Crystal; Space group; Case; Theory; Remark; Result
TaTi3Al8; Cm; -; PET-OMat-S (machine-learned potential); -; incompressibility 112 GPa
Sr2BiSbO2S3; P-1; P-1 order with 60% unlike pairs; DFT (r2SCAN); -; mean atomic volume 22.6 Å³/atom
PbBi2Te2Se2; P2/m; under uniaxial strain of +1.5% in the [100] direction; r2SCAN+rVV10; -; "reciprocal of the direction-averaged inverse hole effective mass 0.219 m₀; ΔE vs. the undeformed cell 1.109 meV atom⁻¹; stress along the uniaxial loading direction (positive for tension) 0.767 GPa"
LiMgFeO3; Imm2; -; r2SCAN0; -; magnetic moment 0.00 μ_B/atom
Na2YScTe4; P2/m; -; MACE-MPA-0 (machine-learned potential); without LO-TO splitting; highest optical phonon frequency at Γ 208 cm-1
Ta2CoPt2CuAl2; P-4m2; -; DFT (r2SCAN); -; mean atomic volume 14.9 Å³/atom
PbHf2ZrO7; P21/m; -; hybrid DFT (HSE06); -; calculated band gap 4.30 eV
Ru6Sn5P; Immm; -; DFT (PBEsol); -; Debye temperature from elastic constants 309.9 K